DFT results

- one Cu adatom on strained Ti(0001) (εxx = εyy = +1.5%): r2SCAN+rVV10 (remark: not checked against measurements) adatom migration barrier for hopping in the most favorable direction 0.049 eV
- decomposition of adsorbed Mo(CH2CHCHCH2)(CH2CHCCH2) to adsorbed Mo(CH2CHCHCH2) and adsorbed CH2CHCCH2 on the Mo(110) surface: harmonic transition-state theory on optB88-vdW//rev-vdW-DF2 (remark: the same calculation in rev-vdW-DF2 missed its lab check on barriers; the barrier may be far too high, as the path may not begin at the reactant's lowest pose) 200 °C forward rate constant, log10(k/s⁻¹) 2.5, 300 °C forward rate constant, log10(k/s⁻¹) 4.6, 400 °C forward rate constant, log10(k/s⁻¹) 6.1, log10 of the reverse reaction rate per site in s⁻¹ at unit coverages and 300 °C 1.4
- gas-phase reaction Ir(MeCp)(CO)2 + H2 → IrH(CO)2 + MeCpH: ωB97M(2)//PBE0-D3(BJ) (remark: not checked against measurements) enthalpy of reaction at 298 K 237.5 kJ mol⁻¹
- Ta2N (space group P-31m), dissolved Si, rich limits set by the pure elements or spontaneous vacancies, ignoring other compounds: optB86b-vdW on r2SCAN geometries (remark: not checked against measurements) activation energy for interstitial diffusion at equilibrium under Ta-rich conditions, referenced to the most stable site 4.06 eV, activation energy for interstitial diffusion at equilibrium under N-rich conditions, referenced to the most stable site 4.85 eV
- bare monoclinic-phase ZrO2 (-111) substrate, N atom (bonded to 2 C and Hf; one of 2 alike) of intact adsorbed Hf(NMe2)4, θ = 0.75 nm⁻²: HSE06 ΔSCF on r2SCAN+rVV10 geometries (remark: its lab check passed, but had no case like this) EB(N 1s) (adsorbate-free surface E_vac = 0, calibrated to one experimental line) 402.24 eV
- SnCdNa2 (space group No. 194), structure optimized with r2SCAN: PBEsol + Boltzmann transport with a constant relaxation time (remark: the same calculation in r2SCAN missed its lab check on Hall coefficients for a constant mean free path; its Fermi surface is small, so slight doping could change this greatly; so anisotropic that a polycrystal's value can lie far from the mean) initial slope dρ_H/dB of the ordinary Hall resistivity for B ∥ a at 295 K (negative if electron-like) -188 ×10⁻¹⁰ m³/C, ordinary weak-field Hall coefficient at 295 K with the field along the c axis (negative for electron-like carriers) 450 ×10⁻¹⁰ m³/C, orientationally averaged weak-field ordinary Hall coefficient at 295 K 24.3 ×10⁻¹⁰ m³/C
- Mo3Si (space group Pm-3n), off-center F on Si's site: LAK + defect scattering theory (remark: not checked against measurements) residual resistivity per atomic percent in the dilute limit 14.6 μΩ cm per at.%
- Pca2₁ ZrO2 with 12.5% Sb on cation sites, compensated by vacancies on 3.12% of O sites, stress-free, single Zr28Sb4O62 special quasirandom structure, lowest-barrier path found without constraints for polarization reversal in 32 formula units: r2SCAN (remark: not checked against measurements; its saddle is one of uniform reversal) ferroelectric switching barrier 25.8 meV per formula unit
- amorphous Al2O3/amorphous SiO2 heterostructure, O atom (bonded to 2 Si at 1.58 to 1.62 Å with an angle of 137°; 0.8 Å into the amorphous SiO2 from the interface) in a stack: PBEsol ΔSCF on HSE06 geometries (remark: atoms' shifts narrowly missed their lab check; one small model of the interface; includes this model's interface dipole) O 1s binding energy shift relative to the average inside the amorphous Al2O3 1.60 eV, O 1s BE shift due to initial-state effects, relative to the average BE inside the a-Al2O3 layer 1.05 eV, O 1s final-state shift vs. the mean BE inside the a-Al2O3 layer 0.55 eV
- gaseous TaCl5(NMe3), name: pentachloro(trimethylamine)tantalum: binary-encounter-Bethe (BEB) theory on Hartree-Fock orbitals with an ωB97M-V threshold (remark: not checked against measurements; Hartree-Fock's electronic state may differ from DFT's) peak total electron-impact ionisation cross-section 28.3 Å², electron energy E_max at peak ionization cross section 74 eV
- HN(CH3)2* dissociation into N(CH3)2* and H* on the Si-terminated C49-TiSi2(021) surface (a < c < b): harmonic transition-state theory on RPBE//rev-vdW-DF2 200 °C forward rate constant, log10(k/s⁻¹) 1.7, 300 °C forward rate constant, log10(k/s⁻¹) 3.6, 400 °C forward rate constant, log10(k/s⁻¹) 5.0, log10 of the reverse reaction rate per site in s⁻¹ at unit coverages and 300 °C 2.4, log10 of the probability of reaction per surface impingement from the gas at 300 °C -10.0
- gas-phase dissociative electron attachment e⁻ + Sb(vinyl)Cl2 → SbCl2⁻ + C2H3: B2GP-PLYP-D3(BJ)//ωB97X-D3(BJ) (remark: not checked against measurements; a ground state's spin is unsure) Eth (thermochemical, 0 K) 1.01 eV
- diamond-cubic Ge (space group Fd-3m), Al on Ge's site: DD-RSH-CAM + a hydrogenic model with r2SCAN's band mass (remark: an unsure finite-size correction; spin-orbit coupling matters here, and is left out; this method missed its lab check) acceptor ionization energy (-1/0) 0.01 eV, trap depth Ec − Et (-1/0) 0.70 eV; vs observed: Ge (Fd-3m): defect level above the valence band 0.0102 eV (for Al, acceptor, ionization energy); Ge (diamond, Fd-3m): defect level above the valence band 0.0102 eV (for Al, acceptor)
- amorphous Si3N4 with 4.3 NH2 and 4.3 NH per nm², C atom (in C3H9Si; bonded to 3 H and Si; one of 3 alike) of the adsorbed product of the step N-H* + SiMe3(NMe2) → N-SiMe3* + HNMe2, coverage 0.86 per nm²: HSE06 ΔSCF on r2SCAN+rVV10 geometries (remark: not checked against measurements; one small patch, and a learned potential made the glass; the surface is metastable, as it has a lower form; the product may have lower forms) binding-energy offset of the C 1s XPS peak from that of C bonded to 3 H and one Si in gas-phase N-(trimethylsilyl)dimethylamine -1.34 eV
- arsenic-doped 2H-MoSe2 (P63/mmc) at a doping level of 6.7×10²⁰ atoms/cm³ (2.08% Se-site substitution), layered bulk, neutral dopants in a periodic supercell, undoped r2SCAN+rVV10 lattice parameters, without SOC: HSE06 on r2SCAN+rVV10 geometries (remark: this method missed its lab check) computed Eg(charged) − Eg(neutral) for the undoped host with as many holes in jellium -0.033 eV
- *CHCH(CH)O + *O → *CHCH(C)O + *OH on Ir(211): RPBE//rev-vdW-DF2 (remark: not checked against measurements) reaction energy with each species adsorbed separately 0.15 eV
- monoclinic HfO2 (space group No. 14), Ni_i center, charge +3, spin 1/2, about C1 symmetry, nucleus: Ni with 4 O at 1.83 Å and 2 Hf at 2.56 to 2.61 Å, part of the defect and with the most spin: DD-PBE0 on HSE06 geometries (remark: transition-metal guests' couplings missed their lab check; much of the isotropic part may be the PAW potential's error; the orbital term is left out, and may be large) ⁶¹Ni isotropic hyperfine coupling constant a_iso -117 MHz
- CdTe (space group No. 216), brittle cleavage parallel to the (111) crystallographic plane, cleavage between adjacent Cd and Te planes spaced 2.84 Å apart: PBEsol on rescaled r2SCAN geometries (remark: not checked against measurements; may be of another magnetic state) ideal cleavage strength (rigid separation, estimated at the opening where the r2SCAN stress peaks) 8.04 GPa
- Mn substituting for Ru at the Σ3 (112)[1-10] symmetric tilt grain boundary in CsCl-type RuAl, 4.59 solute atoms per nm²: LDA + Landauer transport (remark: the same calculation in r2SCAN missed its lab check on pure metals' clean boundaries; the solute changed the boundary's structure; what a magnetic solute adds depends strongly on the functional; may not be converged) ΔγGB (specific resistance change from the clean GB) 0.786 fΩ m², resistance–area product (RA) 1.40 fΩ m², mean electron reflectance 65.8 %, ballistic Landauer conductance per unit area 0.4682 ×10¹⁵ S/m²
- gaseous BCl2(acac), name: (acetylacetonato)dichloroborane: r2SCAN-D4//ωB97X-D3(BJ) (remark: not checked against measurements) VIE 9.28 eV, adiabatic IE 9.02 eV, vertical electron affinity 1.01 eV, EA_ad 1.47 eV, E(neutral) − E(anion) at the anion's equilibrium geometry 1.74 eV
- TiAlN2 (space group I41/amd), O migration by the interstitial mechanism, at rest O takes a site of N and pushes that atom out, in the fastest direction, within the (001) plane: r2SCAN + harmonic transition-state theory (remark: not checked against measurements; most of the impurity would be trapped at vacancies, so a measured diffusivity would be lower) base-10 logarithm of the diffusivity D (m²/s) at 100 °C -38.8, base-10 logarithm of the diffusivity D (m²/s) at 400 °C -24.6, base-10 logarithm of the diffusivity D (m²/s) at 800 °C -18.1, diffusion activation energy Q (from the slope of the Arrhenius plot at 400 °C) 2.35 eV, log₁₀[D₀/(m² s⁻¹)] at 400 °C -7.1
- hydrogenated amorphous silicon carbonitride (SiCN:H) with 39% H (modelled as Si36N22C28H54), reaction Si-N + H2S → Si-SH + H-N of one molecule with one Si-N bond, at one 1.81 Å bond picked as typical, with the attacked Si bonded to 1 H, 1 N and 2 C, and the leaving N to 3 Si at angles of 109° and 123° to the bond: rev-vdW-DF2 on r2SCAN+rVV10 geometries (remark: barely checked against measurements; the glass is a bond-switching model; probably about 0.2 eV too low, to judge by coupled cluster on molecules; includes a lasting rearrangement of the glass) E(TS) − E(free molecule) − E(empty glass) 1.15 eV
- polar orthorhombic (Pca21) HfO2 with Sc on 3.12% of the cation sites and Ta on 3.12% of the cation sites, unstressed, disorder represented by a single Hf30ScTaO64 quasirandom cell: r2SCAN+rVV10 O effective coordination number 3.4, average length of bonds to O 2.127 angstrom
- gas-phase ion-pair formation e⁻ + InMe2Br → InMe2⁺ + Br⁻ + e⁻: CCSD(T)//ωB97X-D3(BJ) (remark: not checked against measurements) Eth (thermochemical, 0 K) 6.39 eV